We ran r²SCAN on hexagonal Lu-Sc-In compound LuScIn (P6₃/mmc) and found that its magnetic moment at the Lu site is 0.21 Bohr magnetons, its magnetic moment at the Sc site is 0.26 Bohr magnetons and its magnetic moment at the In site is -0.04 Bohr magnetons. When rhombohedral potassium platinum selenide (KPt₂Se₃) (R3̄m) is calculated with HSE06, the computed min. direct gap is 1.56 eV, the computed band gap in the presence of spin-orbit coupling is 1.44 eV and the computed direct gap E_g,dir with spin-orbit coupling included is 1.44 eV. We ran r²SCAN on tetragonal Ba-Rh-Al compound BaRhAl₆ (P4/mmm) and found that its average volume per atom is 20.5 Å3/atom. When orthorhombic EuGa₂Se₂S₂ (Cccm) is calculated with r2SCAN+rVV10, the electron effective mass m_e* along the c direction is 0.35 m_0, the a-axis electron effective mass is 0.37 m_0 and the m_e* along b is 0.66 m_0. When LiPtGa2 (Fm-3m) is calculated with r²SCAN, the unscreened Drude ħω_p is 7.31 eV, the first (lowest) plasmon energy is 13.92 eV, the plasmonic quality factor −ε_1/ε_2 at 633 nm is 0.61, the total solar absorptance of an opaque surface is 33 %, the luminous transmittance of a 10 nm thick film is 42 % and the interband ε_2 averaged over 800–2500 nm is 17. When tetragonal YFeBC (P4/nmm) is calculated with r²SCAN, the Im ε_inter at ħω = 3 eV is 11 and the Im ε_inter at ħω = 5 eV is 5.0. When Rh2Pt9Cu (P4/mmm) is calculated with r²SCAN, the net spin moment is 0.00 μB per atom. We ran r2SCAN+rVV10 on Na3CdIn3Cl8 (R-3m) and found that its centroid of the occupied Cl 3p PDOS (E_VBM = 0) is -2.47 eV.